First-principles data

We ran RPBE on rescaled r2SCAN geometries on P trapped at a vacancy of Al in AuAl2 in Fm-3m (remark: not checked against measurements; the lowest interstitial has a host atom off its site, which may take a high barrier to reach; in the undisturbed crystal it would dissolve less, bind to vacancies more strongly and perhaps move faster) and found that its log10 of the vacancies per host atom needed to trap half of the P (100 °C) is -26.2, its log10 of the vacancies per host atom needed to trap half of the P (400 °C) is -14.3 and its log10 of the vacancies per host atom needed to trap half of the P (800 °C) is -8.8.